Calculated properties

Compound  Symmetry  System  Functional  Remark  Shortest P–Zr separation, defect charge -3 [Å]
ZrO2 (zirconia)  #29  P_i  r2SCAN meta-GGA  the guest may have taken a host atom's site; this charge state isn't settled  2.38